Simulation summary

crystal; symmetry; system; method; remark; result
ordered Hf₀.₅Zr₀.₅O₂; Pc, No. 7; N-Ti pair (N_{O}–Ti_{Hf}), polar orthorhombic phase, Hf and Zr in alternate (001) planes, charge +1, on the O site with 2 Hf at 2.04 to 2.14 Å and 1 Zr at 2.17 Å, atom: Ti with 6 O at 1.92 to 2.18 Å and 1 N at 2.09 Å, part of the defect; HSE06 ΔSCF on r²SCAN geometries; such values missed their lab check, which had only other elements; Ti 2p BE shift referenced to the titanium-on-hafnium defect with charge 0 -0.42 eV
HfSiO4; I41/amd; F on O's site next to Ti on Hf's site, charge +1, atom: Ti with 7 O at 1.94 to 2.27 Å, part of the defect; PBEsol ΔSCF on r²SCAN geometries; "such values missed their lab check, which had only other elements; less sure, as charge may have moved towards the hole"; Ti 2p BE shift referenced to the titanium-on-hafnium defect with charge 0 0.41 eV
monoclinic zirconium dioxide; -; Ca-Ti pair (Ca_{Zr}–Ti_{Zr}), charge -2, atom: Ti with 7 O at 1.79 to 2.66 Å, part of the defect; PBEsol ΔSCF on r²SCAN geometries; such values missed their lab check, which had only other elements; Ti 2p BE shift referenced to the titanium-on-zirconium defect with charge 0 -0.51 eV